r²SCAN on r²SCAN+rVV10 geometries run on β-Si3N4(0001) with 6.0 NH2 and 6.0 NH per nm², intact adsorbed Zr(NMe2)4, coverage 0.67 per nm² finished: change in vacuum level on adsorption (after minus before) = -0.04 eV
r²SCAN on HSE06 geometries run on diamond cubic Si, sodium–gold defect pair (Naᵢ–Au_Si), charge -1, spin 1/2, about C1 symmetry, nucleus: Na with 9 Si at 2.52 to 2.78 Å and 1 Au at 2.57 Å, part of the defect, 2.77 Å from the atom with the most spin (remark: the isotropic part lacks core polarization) finished: isotropic part of the sodium-23 hyperfine tensor = -1.18 MHz, anisotropic ²³Na hyperfine constant b (A∥ = a + 2b) = 1.44 MHz
HSE06 on r²SCAN geometries run on amorphous 4:1:1 indium-gallium-zinc oxide, O atom (bonded to 4 In at 2.15 to 2.28 Å), defect-free, quenched sample 7 (remark: such values missed their lab check; a learned potential made the glass) finished: C_Q (e²qQ/h) of ¹⁷O = -2.82 MHz
DFT (PBEsol) run on Σ13 (320)[001] symmetric tilt grain boundary in fcc Cu, pulled along its normal at 0 K with the lateral lattice held, 50-site bicrystal 3.6 Å across at its narrowest with boundaries 13 Å apart, 450 eV cutoff, strain counted from the clean bicrystal's length, tension positive finished: normal stress at 0% elongation = -1.0 GPa, normal stress at 3% elongation = 4.8 GPa, normal stress at 6% elongation = 9.5 GPa, normal stress at 9% elongation = 13.2 GPa, normal stress at 12% elongation = 16.2 GPa, normal stress at 15% elongation = 18.5 GPa
DFT (r2SCAN) run on ZrSiO4 [I41/amd], Pt migration by the interstitial mechanism, path: the lowest for long-range travel along one line, charge 0 (remark: a rival form or path lies close; not checked against measurements) finished: ΔVm (> 0 if the migration barrier rises under compression) = 2.2 Å3, strain derivative of the migration barrier for biaxial strain in the (001) plane (tensile positive) = -71 meV/%, lowest (signed) strain coefficient of the migration energy among orientations, under uniaxial tension along [100] = -41 meV/%, max. dE_m/dε over orientations (uniaxial stress ∥ [100], tensile ε > 0) = -27 meV/%
HSE06-D3(BJ)//r²SCAN+rVV10 run on OH-terminated SiO₂(101) (α-cristobalite, single silanols, 4.9 OH nm⁻²), etch step (*O)3SiF + HF(g) + H2O(g) → (*O)2SiF2 + *OH + H2O(g) (HF breaking the Si-O back bond, with H2O as the proton's relay; biaxially strained by -4%), 1.50 nm² cell (remark: not checked against measurements) finished: pre-reaction coadsorption energy of the two molecules (negative values indicate binding) = -1.22 eV, relative energy of the separated products (separated reactants = 0) = 0.31 eV, ΔEr for the most favorable site identified (isolated reactants → isolated products) = -0.37 eV, reaction energy from separated reactants to adsorbed products = -0.04 eV
RPBE on r²SCAN geometries run on Al3Sc [Pm-3m], Re on Al's site, rich limits set by the pure elements or spontaneous vacancies, ignoring other compounds (remark: not checked against measurements) finished: solution energy of Re under Al-rich conditions, relative to bulk Re = 0.51 eV, solution energy of Re under Sc-rich conditions, relative to bulk Re = -0.07 eV
DD-PBE0 on HSE06 geometries run on ordered Hf₀.₅Zr₀.₅O₂ [Pc], hydrogen–scandium defect pair (Hᵢ–Sc_Hf), polar orthorhombic phase, Hf and Zr in alternate (001) planes, charge -1, spin 1/2, about C1 symmetry, nucleus: Hf with 7 O at 2.04 to 2.28 Å and 1 H at 2.42 Å, 3.36 Å from the atom with the most spin (remark: this charge is never the stable one) finished: N↑ − N↓ in the atom's Voronoi cell = 0.043 electrons
DFT (LDA) run on a bilayer of GaSe-type GaInS2 (S-Ga-In-S from the bottom) on GaSe sliding from AbbA BaaB to AbbA CbbC stacking, sites lettered from the bottom, anions in capitals, strained to a common lattice (remark: not checked against measurements; the LDA lacks long-range dispersion) finished: interlayer binding energy (in AbbA CbbC stacking) = 8.93 meV/Å²
HSE06 on r²SCAN+rVV10 geometries run on bilayer of GaSe-type Ga2SSe (Se-Ga-Ga-S from the bottom) on SnS2 in AbC AccA stacking, sites lettered from the bottom, anions in capitals, strained to a common lattice (remark: not checked against measurements) finished: calculated energy gap = 1.46 eV
r²SCAN+rVV10//rev-vdW-DF2 run on (CH₃)₃CN ligand loss, Mo((CH₃)₃CN)2(N(CH₃)₂)2(ads) → Mo((CH₃)₃CN)(N(CH₃)₂)2(ads) + (CH₃)₃CN(ads), on Mo(321) with 5.4 Si atoms/nm² preadsorbed, 1.67 nm² cell (remark: the same calculation in rev-vdW-DF2 missed its lab check on clean surfaces' barriers; the clean surface's value is doubtful) finished: transition-state destabilization relative to the clean surface, both energies referenced to the gas (positive = less stable) = 2.72 eV
HSE06 ΔSCF on r²SCAN geometries run on amorphous In-Ga-Zn oxide (In:Ga:Zn = 5:1:6), Ga atom (neighbours O at 1.83, 1.86 and 1.88 Å; H at 1.57 Å; nearest metal In at 3.05 Å; 1.57 Å from the defect) at an O vacancy with one H 3.2 Å away (charge -1; as H on metal; the missing O was bonded to 1 In, 1 Ga and 1 Zn; the metals nearest to the vacant site are In at 1.7 Å, In at 2.0 Å, In at 2.3 Å, Zn at 2.3 Å and Zn at 3.7 Å) (remark: not checked against measurements; a learned potential made the glass; the structure isn't a minimum in HSE06; metals trap two of the electrons, and in HSE06 such forms are almost never as stable as charge +1; without the cell's charged background, about 0.2 eV higher per unit of positive charge) finished: Ga 2p XPS binding energy shift vs. the mean over Ga atoms in the defect-free film = -0.01 eV